DFT-PBEsol run on AlGeSb (P-3m1, no. 164) finished: lowest zone-center optical phonon frequency (negative if imaginary) = 40.81 cm⁻¹
DFT-PBEsol run on YCd2BiO6 (R3) finished: lowest zone-center optical phonon frequency (negative if imaginary) = 89.39 cm⁻¹
DFT (r2SCAN) run on MgCdZn2TeSe3 (Cm, no. 8), shear strain of +0.75% between the [010] and [001] directions finished: lowest zone-center optical phonon frequency (negative if imaginary) = 56.35 cm⁻¹, mean clamped-ion dielectric constant = 6.122, zero-frequency electronic refractive index (directional average) = 2.474
DFT-PBEsol run on ζ′-Au5Sn, under 20 GPa finished: lowest zone-center optical phonon frequency (negative if imaginary) = 57.64 cm⁻¹
DFT (r2SCAN) run on CdRh2Al (Fm-3m, no. 225), with the lattice vectors of CdRh2In finished: lowest zone-center optical phonon frequency (negative if imaginary) = 139.2 cm⁻¹
hybrid DFT (HSE06) run on Co3NiFe4 (Im-3m, no. 229) finished: lowest zone-center optical phonon frequency (negative if imaginary) = 171.6 cm⁻¹
GFN1-xTB (tight binding) run on ordered Si0.5Ge0.5 (P63mc, no. 186), -0.5% (10-10) biaxial strain finished: lowest zone-center optical phonon frequency (negative if imaginary) = 52.80 cm⁻¹
PET-OMAD-S (machine-learned potential) run on Ti3Mo (Immm) finished: lowest zone-center optical phonon frequency (negative if imaginary) = 113.7 cm⁻¹